| compound | system | theory | remark | C_Q (e²qQ/h) of ¹⁷O [MHz] |
|---|---|---|---|---|
| amorphous In-Ga-Zn oxide (In:Ga:Zn = 1:2:1) | O atom (bonded to 1 In and 2 Ga; 3.85 Å from the defect) at an O vacancy holding two H (charge 0; as two H on metals; the missing O was bonded to 1 In, 1 Ga and 1 Zn; nearest metals Zn at 1.8 Å, Ga at 2.1 Å, In at 2.6 Å, Ga at 3.1 Å and Ga at 3.2 Å) | HSE06 on r2SCAN geometries | such values missed their lab check; a learned potential made the glass | 5.94 |
| amorphous In-Ga-Zn-O (In:Ga:Zn = 2:3:1) | O atom (bonded to 1 In and 2 Ga; 3.24 Å from the defect) at an O vacancy (charge +2; the missing O was bonded to 1 In and 2 Ga; nearest metals In at 2.0 Å, Ga at 2.3 Å, Ga at 2.5 Å, Ga at 3.5 Å and Ga at 3.7 Å) | HSE06 on r2SCAN geometries | such values missed their lab check; a learned potential made the glass; includes a lasting rearrangement of the glass | 5.69 |
| amorphous In-Ga-Zn-O (In:Ga:Zn = 1:4:1) | O atom (bonded to 1 In and 2 Ga; 3.10 Å from the defect) at an O vacancy (charge +2; the missing O was bonded to 2 Ga and 1 Zn; nearest metals Zn at 2.0 Å, Ga at 2.3 Å, Ga at 2.6 Å, In at 3.0 Å and Ga at 3.7 Å) | LAK on r2SCAN geometries | such values missed their lab check; a learned potential made the glass; includes a lasting rearrangement of the glass | 5.91 |
| amorphous Ga-Zn oxide (Ga:Zn = 2:1) | O atom (bonded to 2 Ga and 1 Zn at 1.81 to 1.99 Å) (the lower in coupling of 2 such), defect-free, quenched sample 6 | HSE06 on r2SCAN geometries | such values missed their lab check; a learned potential made the glass; the sign means little, as η is near 1 | -2.65 |